Relaxed structures from a DFT study of interstitial H at the Si core of the 30° Shockley partial in SiC (F-43m)

They can include metastable forms and reference structures, such as a clean host or a free molecule. Learned potentials proposed many of the starting structures, and made any amorphous part.

The defect in the dipole's cell (C288HSi288, charge -1), relaxed in r2SCAN:
577
Lattice="16.4965 -15.1155 0.7512 15.6266 15.1155 -0.6638 0 0 12.3218" pbc="T T T"
C 9.61 7.219 -0.261
Si 20.341 5.345 -0.171
C 20.32 7.225 -0.175
Si 11.403 7.855 -0.184
Si 22.091 7.857 -0.232
C 11.422 9.748 -0.164
C 16.852 2.197 -0.054
Si 13.272 2.825 -0.089
Si 18.619 2.829 -0.082
C 13.222 4.71 -0.14
C 18.571 4.714 -0.125
Si 15.003 5.338 -0.121
C 14.985 7.224 -0.131
Si 16.765 7.851 -0.129
C 16.77 9.737 -0.105
Si 13.215 10.373 -0.106
Si 18.546 10.362 -0.125
C 18.568 12.247 -0.073
Si 11.667 0.3 0.042
Si 16.936 0.311 0.032
C 13.266 12.263 -0.04
Si 15.063 12.898 -0.021
C 9.974 -0.363 0.116
Si 9.987 -2.253 0.229
Si 20.628 -2.191 0.185
C 22.518 -5.337 0.325
Si 8.251 -4.817 0.364
Si 24.318 -4.687 0.399
C 8.272 -2.996 0.359
C 24.321 -2.769 0.357
C 6.462 -5.393 0.45
Si 4.704 -2.235 0.546
Si 26.149 -2.176 0.649
C 4.736 -0.338 0.657
Si 3.049 0.319 0.741
C 31.685 -0.321 0.84
C 26.304 -0.284 0.946
Si 29.928 0.317 0.889
C 3.238 2.21 0.912
Si 5.058 2.821 0.974
Si 26.524 2.894 1.129
C 5.098 4.713 1.06
C 26.544 4.768 1.164
Si 6.904 5.32 1.193
Si 8.71 7.873 1.25
C 7.368 -0.503 1.259
C 8.785 2.144 1.319
C 24.752 2.348 1.253
C 10.526 4.698 1.334
Si 22.994 5.385 1.282
C 22.982 7.255 1.292
Si 10.566 2.809 1.388
Si 21.274 2.841 1.395
C 15.902 4.711 1.427
C 21.235 4.727 1.36
Si 12.313 5.335 1.385
Si 17.677 5.339 1.415
C 12.304 7.225 1.369
C 17.656 7.224 1.406
Si 19.431 7.85 1.376
Si 14.091 7.853 1.407
C 14.105 9.743 1.433
C 19.429 9.731 1.397
Si 15.889 10.37 1.447
C 23.088 -0.312 1.488
Si 19.602 0.319 1.55
C 14.179 2.195 1.474
C 19.515 2.205 1.463
Si 15.951 2.826 1.474
C 15.933 12.26 1.507
Si 17.718 12.894 1.494
C 12.523 -0.325 1.621
C 17.843 -0.317 1.585
Si 9 0.268 1.571
Si 14.279 0.31 1.584
Si 24.728 0.526 1.589
C 14.404 -12.901 1.687
Si 16.185 -12.272 1.668
C 16.231 -10.381 1.729
Si 18.017 -9.754 1.742
Si 16.219 -4.718 1.741
C 16.17 -2.833 1.691
Si 12.608 -2.21 1.707
Si 17.941 -2.203 1.689
Si 12.689 -9.737 1.775
C 12.689 -7.855 1.795
C 18.031 -7.863 1.766
Si 14.464 -7.231 1.765
Si 19.82 -7.237 1.803
C 14.444 -5.346 1.753
C 19.81 -5.346 1.785
Si 10.886 -4.735 1.815
Si 21.599 -4.71 1.836
C 10.853 -2.853 1.78
C 21.555 -2.822 1.772
Si 7.357 -2.304 1.839
Si 23.338 -2.16 1.801
C 23.416 -7.887 1.925
Si 9.134 -7.248 1.893
C 9.123 -5.379 1.907
C 25.221 -5.334 1.978
Si 5.574 -4.765 2.006
C 5.588 -2.893 2.035
Si 27.025 -4.723 2.117
Si 5.797 0.274 2.113
C 27.065 -2.831 2.19
Si 28.881 -2.215 2.261
C 2.193 -0.326 2.274
Si 0.445 0.316 2.322
C 29.034 -0.319 2.409
Si 27.298 0.325 2.491
C 5.989 2.153 2.505
C 27.382 2.229 2.636
Si 25.659 5.387 2.726
Si 7.816 2.745 2.782
Si 23.892 2.945 2.822
C 7.813 4.664 2.77
C 23.876 4.801 2.811
Si 9.607 5.322 2.846
C 9.608 7.227 2.816
Si 22.094 7.866 2.849
C 22.163 2.226 2.936
C 13.219 4.707 2.942
Si 20.342 5.349 2.908
C 14.986 7.225 2.95
C 20.322 7.231 2.904
Si 11.402 7.859 2.897
C 11.419 9.753 2.919
Si 22.226 0.331 3.04
C 11.483 2.182 2.97
C 16.854 2.198 3.024
Si 13.266 2.82 2.993
Si 18.619 2.831 2.998
C 18.573 4.716 2.953
Si 15.002 5.337 2.96
Si 16.767 7.852 2.952
C 16.776 9.741 2.976
Si 13.213 10.375 2.976
Si 18.556 10.367 2.956
C 13.26 12.266 3.046
C 18.599 12.259 3.006
C 15.189 -0.32 3.129
C 20.485 -0.308 3.118
Si 11.584 0.302 3.135
Si 16.944 0.312 3.11
Si 15.055 12.898 3.062
C 17.063 -12.903 3.197
Si 13.53 -12.264 3.246
Si 18.857 -12.274 3.211
C 13.51 -2.84 3.247
Si 15.271 -2.205 3.219
C 9.79 -0.344 3.217
C 13.568 -10.373 3.299
C 18.906 -10.382 3.283
Si 20.702 -9.761 3.34
Si 15.346 -9.748 3.279
C 15.354 -7.859 3.301
Si 11.801 -7.234 3.347
Si 17.136 -7.233 3.303
C 11.784 -5.356 3.34
C 17.12 -5.345 3.29
Si 13.551 -4.722 3.294
Si 18.903 -4.717 3.309
C 18.853 -2.831 3.254
Si 9.943 -2.22 3.314
Si 20.631 -2.193 3.274
C 10.03 -7.863 3.406
C 20.722 -7.864 3.358
Si 22.518 -7.235 3.437
C 22.522 -5.328 3.405
C 24.332 -2.746 3.425
C 6.454 -5.374 3.531
Si 8.216 -4.736 3.451
Si 24.321 -4.672 3.48
C 8.178 -2.818 3.451
Si 4.766 -2.243 3.622
Si 26.185 -2.181 3.741
C 4.948 -0.35 3.713
Si 3.147 0.304 3.805
C 31.664 -0.321 3.923
C 26.43 -0.309 4.033
Si 29.916 0.32 3.978
Si 24.777 0.527 3.957
C 3.262 2.199 3.986
Si 5.073 2.811 4.048
C 5.104 4.709 4.132
Si 26.54 2.909 4.211
C 26.549 4.778 4.243
C 24.785 2.344 4.336
Si 6.906 5.321 4.269
Si 8.709 7.879 4.329
C 8.751 2.126 4.418
C 10.518 4.691 4.415
C 21.231 4.734 4.439
Si 22.993 5.388 4.371
C 12.301 7.223 4.449
C 22.981 7.257 4.372
C 19.509 2.207 4.542
Si 10.552 2.796 4.474
Si 21.267 2.851 4.478
C 15.903 4.711 4.507
Si 12.31 5.331 4.465
Si 17.678 5.339 4.495
C 17.656 7.223 4.487
Si 19.431 7.848 4.458
Si 14.089 7.852 4.487
C 14.104 9.742 4.513
C 19.427 9.728 4.481
Si 15.889 10.37 4.526
C 23.194 -0.268 4.595
Si 14.283 0.309 4.646
Si 19.585 0.319 4.639
C 14.182 2.195 4.552
Si 15.953 2.825 4.553
C 15.934 12.26 4.582
Si 17.72 12.896 4.567
Si 16.182 -12.268 4.748
C 12.531 -0.328 4.668
C 17.832 -0.317 4.667
C 14.401 -12.898 4.766
C 16.231 -10.377 4.809
Si 18.016 -9.749 4.823
C 18.032 -7.859 4.846
Si 14.465 -7.229 4.847
C 14.445 -5.345 4.836
Si 16.22 -4.717 4.823
C 10.854 -2.858 4.836
C 16.171 -2.833 4.774
Si 12.609 -2.213 4.774
Si 17.943 -2.202 4.773
Si 8.928 0.261 4.824
Si 12.693 -9.732 4.857
C 12.692 -7.851 4.877
Si 19.822 -7.231 4.885
C 19.815 -5.339 4.866
Si 10.887 -4.738 4.882
Si 21.608 -4.699 4.919
C 21.574 -2.806 4.851
Si 23.366 -2.138 4.894
C 23.416 -7.885 5.003
Si 9.134 -7.251 4.955
C 9.124 -5.383 4.953
C 25.219 -5.328 5.058
Si 5.571 -4.77 5.099
C 5.576 -2.902 5.148
Si 7.335 -2.297 5.101
Si 27.021 -4.713 5.205
C 27.059 -2.825 5.293
C 2.204 -0.323 5.319
Si 28.868 -2.205 5.351
Si 0.45 0.316 5.38
Si 5.72 0.291 5.367
C 29.026 -0.309 5.503
Si 27.281 0.365 5.574
C 5.956 2.177 5.603
C 7.34 -0.49 5.681
C 27.392 2.253 5.711
Si 25.654 5.385 5.808
Si 7.797 2.76 5.872
Si 23.901 2.894 5.898
C 7.807 4.671 5.851
C 23.88 4.775 5.886
Si 9.604 5.323 5.926
C 9.607 7.227 5.894
Si 22.091 7.858 5.93
C 11.499 2.185 6.047
C 22.154 2.238 6.005
C 13.222 4.711 6.021
C 18.571 4.715 6.035
Si 15.003 5.338 6.04
Si 20.341 5.346 5.991
C 14.985 7.224 6.03
C 20.32 7.226 5.986
Si 11.401 7.858 5.976
Si 16.765 7.851 6.032
C 11.419 9.749 5.998
Si 18.546 10.362 6.036
Si 22.241 0.357 6.097
C 16.852 2.197 6.107
Si 13.272 2.826 6.072
Si 18.619 2.83 6.08
C 16.77 9.737 6.057
Si 13.212 10.376 6.056
C 18.568 12.247 6.088
C 13.264 12.266 6.125
Si 15.061 12.899 6.142
C 15.173 -0.319 6.213
C 20.49 -0.302 6.174
Si 11.667 0.3 6.203
Si 16.936 0.311 6.193
C 17.065 -12.903 6.272
Si 13.533 -12.257 6.327
Si 18.86 -12.275 6.286
C 13.5 -2.835 6.328
C 18.861 -2.828 6.333
Si 15.266 -2.204 6.3
C 9.974 -0.363 6.277
C 13.572 -10.368 6.38
C 18.907 -10.384 6.358
Si 20.704 -9.765 6.417
Si 15.348 -9.745 6.36
C 15.357 -7.858 6.382
C 20.722 -7.868 6.437
Si 11.796 -7.231 6.429
Si 17.137 -7.231 6.384
C 11.775 -5.35 6.421
C 17.123 -5.344 6.37
Si 13.546 -4.72 6.375
Si 18.907 -4.713 6.39
Si 9.987 -2.253 6.39
Si 20.649 -2.185 6.359
C 10.022 -7.853 6.487
Si 22.517 -7.235 6.517
C 22.521 -5.33 6.487
Si 8.251 -4.816 6.525
C 8.272 -2.995 6.52
C 24.323 -2.756 6.494
C 6.462 -5.392 6.612
Si 24.314 -4.666 6.563
Si 4.704 -2.235 6.707
Si 26.128 -2.122 6.844
C 4.735 -0.338 6.818
Si 3.047 0.318 6.903
C 31.686 -0.32 7.002
C 26.363 -0.237 7.053
Si 29.929 0.319 7.052
C 3.237 2.21 7.073
Si 5.057 2.82 7.135
C 5.097 4.711 7.22
Si 26.516 2.883 7.286
C 26.545 4.763 7.324
C 7.368 -0.503 7.42
C 24.756 2.315 7.409
Si 6.903 5.319 7.353
Si 22.997 5.382 7.444
Si 8.706 7.873 7.409
C 8.785 2.144 7.48
Si 10.565 2.809 7.547
C 10.525 4.7 7.493
C 21.234 4.731 7.522
Si 12.313 5.336 7.545
C 12.302 7.226 7.529
C 22.983 7.254 7.453
Si 19.431 7.849 7.538
C 23.038 -0.279 7.624
C 14.18 2.195 7.635
C 19.515 2.206 7.624
Si 15.952 2.825 7.635
Si 21.274 2.845 7.558
C 15.902 4.711 7.588
Si 17.677 5.339 7.576
C 17.656 7.223 7.567
Si 14.089 7.854 7.567
C 14.103 9.743 7.594
C 19.429 9.731 7.558
Si 15.888 10.37 7.608
C 17.843 -0.317 7.746
Si 9 0.269 7.732
Si 14.28 0.31 7.745
Si 19.603 0.318 7.711
C 15.931 12.26 7.669
Si 17.717 12.894 7.656
C 14.403 -12.898 7.847
Si 16.184 -12.271 7.829
Si 17.946 -2.203 7.849
C 12.524 -0.325 7.782
Si 24.738 0.443 7.766
C 16.232 -10.38 7.89
Si 18.017 -9.753 7.903
Si 12.688 -9.738 7.936
C 18.032 -7.863 7.927
Si 14.464 -7.231 7.925
C 14.445 -5.346 7.914
C 19.813 -5.344 7.946
Si 16.22 -4.718 7.901
C 10.854 -2.853 7.941
C 16.172 -2.833 7.851
C 21.584 -2.811 7.938
Si 12.609 -2.21 7.868
C 12.69 -7.855 7.956
Si 19.821 -7.234 7.964
Si 10.886 -4.735 7.976
Si 21.607 -4.697 8
Si 7.357 -2.304 8.001
Si 23.434 -2.111 8.001
C 23.413 -7.891 8.085
Si 9.135 -7.25 8.054
C 9.123 -5.38 8.068
C 25.213 -5.339 8.142
Si 5.574 -4.765 8.167
C 5.588 -2.893 8.196
Si 27.015 -4.719 8.278
Si 5.797 0.273 8.274
C 27.058 -2.833 8.351
Si 28.869 -2.213 8.425
H 24.983 -1.265 8.393
C 2.19 -0.326 8.436
Si 0.441 0.315 8.485
C 29.032 -0.319 8.572
Si 27.292 0.332 8.646
C 5.989 2.152 8.666
C 27.383 2.232 8.8
Si 7.816 2.744 8.943
C 7.812 4.661 8.931
Si 25.66 5.38 8.886
Si 23.899 2.927 8.971
C 23.878 4.791 8.97
Si 9.606 5.319 9.006
C 9.607 7.222 8.976
Si 22.094 7.865 9.009
C 11.482 2.183 9.13
C 22.162 2.23 9.099
C 13.218 4.707 9.102
C 18.573 4.716 9.115
Si 15.001 5.337 9.121
Si 20.343 5.348 9.071
C 14.986 7.224 9.11
C 20.322 7.23 9.066
Si 11.4 7.858 9.056
Si 16.767 7.852 9.112
C 16.776 9.741 9.136
C 11.416 9.752 9.077
Si 13.209 10.375 9.136
Si 18.556 10.367 9.116
Si 22.227 0.335 9.184
C 16.855 2.198 9.186
Si 13.266 2.82 9.154
Si 18.621 2.83 9.16
C 13.256 12.265 9.206
C 18.599 12.258 9.166
Si 15.051 12.898 9.224
C 15.19 -0.32 9.29
C 20.484 -0.308 9.281
Si 11.584 0.302 9.296
Si 16.946 0.311 9.272
C 17.059 -12.904 9.359
Si 13.528 -12.264 9.408
Si 18.854 -12.276 9.372
C 18.903 -10.386 9.444
Si 15.345 -9.748 9.439
C 13.51 -2.84 9.407
C 18.855 -2.831 9.414
Si 15.272 -2.205 9.379
Si 20.641 -2.195 9.423
C 9.79 -0.344 9.377
C 13.568 -10.373 9.461
Si 20.698 -9.766 9.501
C 15.354 -7.859 9.462
C 20.715 -7.874 9.519
Si 11.801 -7.237 9.508
Si 17.135 -7.233 9.463
C 11.784 -5.357 9.501
C 17.119 -5.346 9.45
Si 13.551 -4.723 9.455
Si 18.903 -4.717 9.467
Si 9.943 -2.22 9.474
C 10.031 -7.867 9.567
Si 22.508 -7.249 9.596
C 22.506 -5.356 9.568
Si 8.216 -4.737 9.612
C 8.178 -2.818 9.612
C 6.454 -5.375 9.692
Si 24.302 -4.725 9.667
C 24.294 -2.866 9.656
Si 4.766 -2.244 9.783
Si 26.123 -2.179 9.865
C 4.947 -0.35 9.874
Si 3.146 0.302 9.966
C 31.655 -0.322 10.088
Si 29.903 0.317 10.142
Si 24.771 0.521 10.105
C 3.261 2.197 10.147
C 26.421 -0.313 10.203
Si 5.072 2.809 10.209
C 5.103 4.705 10.293
Si 26.536 2.898 10.376
C 26.55 4.771 10.407
Si 6.905 5.316 10.431
C 24.783 2.338 10.502
Si 22.994 5.384 10.527
C 22.982 7.254 10.532
Si 8.711 7.86 10.496
C 8.751 2.125 10.579
Si 10.552 2.795 10.635
Si 21.271 2.844 10.64
C 10.517 4.69 10.577
C 21.233 4.729 10.603
Si 12.309 5.33 10.626
C 12.301 7.222 10.609
C 17.656 7.222 10.648
Si 19.43 7.848 10.619
Si 14.089 7.852 10.647
C 19.427 9.728 10.642
C 23.198 -0.296 10.745
C 14.182 2.195 10.713
C 19.512 2.205 10.706
Si 15.953 2.825 10.714
C 15.903 4.711 10.668
Si 17.677 5.338 10.656
C 14.104 9.741 10.672
Si 15.889 10.369 10.686
C 15.934 12.259 10.742
Si 17.72 12.895 10.727
C 12.531 -0.328 10.829
C 17.835 -0.317 10.831
Si 14.284 0.309 10.807
Si 19.591 0.317 10.8
C 14.395 -12.9 10.93
Si 16.178 -12.271 10.91
C 16.17 -2.833 10.934
Si 12.609 -2.213 10.935
Si 17.942 -2.203 10.929
C 16.228 -10.38 10.971
Si 18.014 -9.752 10.984
Si 12.692 -9.735 11.018
C 12.691 -7.853 11.039
C 18.029 -7.862 11.008
Si 14.464 -7.23 11.007
Si 19.818 -7.236 11.044
C 14.444 -5.346 10.997
C 19.809 -5.345 11.027
Si 10.887 -4.739 11.043
Si 16.219 -4.719 10.983
C 10.854 -2.858 10.996
C 21.558 -2.817 11.018
Si 8.928 0.261 10.984
Si 9.134 -7.252 11.115
C 9.124 -5.384 11.113
Si 21.601 -4.709 11.075
Si 23.354 -2.175 11.058
C 23.415 -7.895 11.165
C 25.224 -5.361 11.231
Si 5.571 -4.77 11.259
C 5.576 -2.902 11.309
Si 7.335 -2.297 11.262
Si 27.017 -4.723 11.361
C 27.05 -2.831 11.434
Si 28.863 -2.211 11.508
C 2.202 -0.324 11.48
Si 0.449 0.315 11.54
Si 5.72 0.29 11.527
C 29.006 -0.314 11.675
C 7.34 -0.491 11.842
Si 27.247 0.337 11.754
C 5.956 2.176 11.765
C 27.381 2.233 11.888
Si 7.797 2.759 12.034
Si 23.899 2.902 12.048
C 7.807 4.669 12.013
C 23.879 4.777 12.047
Si 25.655 5.386 11.967
Si 9.606 5.318 12.09
C 11.499 2.184 12.209
C 22.162 2.22 12.171
C 20.502 -0.306 12.343
Si 22.263 0.331 12.254
C 17.064 -12.904 12.433
Si 18.859 -12.276 12.446
C 15.173 -0.319 12.374
Si 13.527 -12.266 12.492
C 13.567 -10.375 12.543
C 18.906 -10.385 12.519
Si 15.345 -9.749 12.521
C 15.354 -7.86 12.543
Si 17.135 -7.234 12.544
C 17.119 -5.346 12.531
Si 13.546 -4.72 12.536
Si 18.901 -4.718 12.549
C 13.499 -2.836 12.489
C 18.851 -2.831 12.495
Si 15.265 -2.204 12.46
Si 20.703 -9.767 12.577
C 10.022 -7.853 12.648
C 20.72 -7.87 12.598
Si 11.796 -7.232 12.589
C 11.775 -5.35 12.582
Si 22.516 -7.242 12.676
